DFT results

La3SbN2 (Pmmn), (111) surface | r²SCAN+rVV10 | surface energy γ 0.93 J/m²
CrGa4 (Im-3m), (310) surface, no spin | r²SCAN | surface energy γ 1.73 J/m²
Mg2Cr3TiS8 (R-3m, rhombohedral), (01-15) surface | r²SCAN (remark: may be polar) | surface energy γ 0.84 J/m²
SrLaMgRuO6 (Pc), (11-3) surface | r²SCAN | surface energy γ 1.41 J/m²
TlGaTe2 (I4/mcm), (301) surface | r²SCAN+rVV10 | surface energy γ 0.38 J/m²
LiUO3 (R3c, rhombohedral), (10-14) surface | r²SCAN (remark: may be polar) | surface energy γ 1.01 J/m²
AgBi5Nb4O18 (Cm, monoclinic), (111) surface | r²SCAN+rVV10 | surface energy γ 1.02 J/m²
TaVMo (Imma, orthorhombic), (011) surface | r²SCAN | surface energy γ 3.38 J/m²
ScAuGe (P63mc, hexagonal), (11-23) surface | r²SCAN | surface energy γ 1.35 J/m²
Mg2Si2AsP3 (C2), (201) surface | r²SCAN | surface energy γ 0.95 J/m²
CoC5H5O4NS·3H2O (P21), (10-1) surface | r²SCAN+rVV10 (remark: perhaps lowered by a distortion) | surface energy γ 0.30 J/m²
NaCuSe2 (Cccm, orthorhombic), (221) surface | r²SCAN | surface energy γ 0.26 J/m²
ZrSnO4 (P2/c), (111) surface | r²SCAN | surface energy γ 1.35 J/m²
beta-TeO3, (01-12) surface | r²SCAN | surface energy γ 1.36 J/m²
NbNi (Cmcm, orthorhombic), (100) surface, treated as non-magnetic | r²SCAN | surface energy γ 2.44 J/m²
HfTe (P4/nmm, tetragonal), (001) surface | r²SCAN+rVV10 | surface energy γ 0.27 J/m²
BaTe3 (P-421m, tetragonal), (210) surface | r²SCAN | surface energy γ 0.34 J/m²
Ca2P2Se6 (P21/c, monoclinic), (10-2) surface | r²SCAN | surface energy γ 0.26 J/m²
YAlS3 (Ama2, orthorhombic), (010) surface | r²SCAN+rVV10 | surface energy γ 0.09 J/m²
Fe5B3 (I4/mcm, tetragonal), (105) surface | r²SCAN | surface energy γ 2.79 J/m²
Rh, (110) surface | r²SCAN | surface energy γ 2.66 J/m²
MnFe4 (Fmmm, orthorhombic), (102) surface | r²SCAN | surface energy γ 2.24 J/m²
HgSnBi2 (Pmmn, orthorhombic), (001) surface | r²SCAN+rVV10 | surface energy γ 0.46 J/m²
HfTa2B6 (P6/mmm), (10-11) surface | r²SCAN | surface energy γ 2.63 J/m²